- Si(001)-(2×1):H surface (termination intact outside the sites involved), band of the symmetric Si-H stretch of SiH3 bonded to Si (one mode per cell) at the reacting site after the step Si2H6(g) → Si2H5* + H* (at the two atoms of one dimer (bare Si and bare Ge)), 2.4 nm² cell: rev-vdW-DF2 (remark: the product may have lower forms) ⟨d⟩ of the stretching bonds 1.497 angstrom
- low-cristobalite SiO2(101) (single-silanol coverage: 4.9 nm⁻²), band of the antisymmetric Si-O stretch of O bonded to two Si (one mode per cell) at the reacting site after the step O-H* + Si(nPr)Cl3 → O-SiCl3* + C3H8, 1.6 nm² cell: r2SCAN+rVV10 (remark: the product may have lower forms) ⟨d⟩ of the stretching bonds 1.614 angstrom, bond-projected interatomic force constant in Cartesian coordinates 27.3 eV/Å²
- amorphous Si3N4 with 4.3 NH2/nm² and 4.3 NH/nm², band of the N-H stretch of weakly hydrogen-bonded NH bonded to two Si (one mode per cell), 1.2 nm² cell: r2SCAN+rVV10 (remark: one small patch, and a learned potential made the glass) ⟨d⟩ of the stretching bonds 1.015 angstrom, bond-projected interatomic force constant in Cartesian coordinates 40.4 eV/Å², relative weight of the specified vibration in the band 80 %, length of the H···N hydrogen bond 2.26 angstrom